Calculated properties

magnesium manganese silicide (MgMnSi) (P4/nmm, #129)
functional: r2SCAN
logarithmic volume derivative of the magnetic moment: 0.86
bulk modulus under hydrostatic loading: 70.1 GPa

CrNb3Se6 (P6322)
functional: r2SCAN
average Bader volume of Cr: 11.0 Å3
average Bader volume of Nb: 14.5 Å3
average Bader volume of Se: 24.8 Å3

CaMg intermetallic (Pm-3m, #221)
functional: r2SCAN
V/N: 31 Å³ per atom

Au2AgSn intermetallic (Pmmn, #59)
functional: r2SCAN
maximum ρλ over the transport axes: 15.7 ×10⁻¹⁶ Ω m²

Sr2Zn5Al3 intermetallic (P-4m2, #115)
functional: r2SCAN
maximum ρλ over the transport axes: 20.2 ×10⁻¹⁶ Ω m²

silver aluminum fluoride (Ag3AlF6) (P21/c, #14)
functional: r2SCAN
elastic stiffness constant C46: -4.8 GPa

CH2N4 (P1)
functional: r2SCAN+rVV10
average Bader volume of C: 8.1 Å3
average Bader volume of H: 3.5 Å3
average Bader volume of N: 13.7 Å3

Ti2Fe2Ir2GaAl (P-4m2)
functional: r2SCAN
Vzz(Al): -0.045 ×10²¹ V/m²
ηQ(Al): 0.00
Al quadrupolar coupling constant CQ (absolute value): 0.159 MHz
frequency of the uppermost Al NQR line: 0.048 MHz